MgCd₂ZnS₄ in P3m1 by PBE => m_e* 0.16 m_0
BaPbHfZrO₆ in Pmmm by PBE (remark: doubtful) => m_e* 0.65 m_0
GaBP₂ in P4̄m2 by PBE => m_e* 0.26 m_0
KCuO in I4/mmm, on the lattice of RbCuO by PBEsol+U => m_e* 0.61 m_0
HfSi2O6 in C222 by PBE => m_e* 0.57 m_0
K₂Si₂O₅ in I4₁/a, +1% biaxial strain in the (110) plane by PBEsol => m_e* 0.52 m_0
W2Mo2S3Se5 in Pm, +2.4% biaxial strain in the (001) plane, other dimensions held by PBE+D3(BJ) (remark: doubtful) => m_e* 0.58 m_0
CdZn₅S₃Se₃ in Cm by LDA => m_e* 0.12 m_0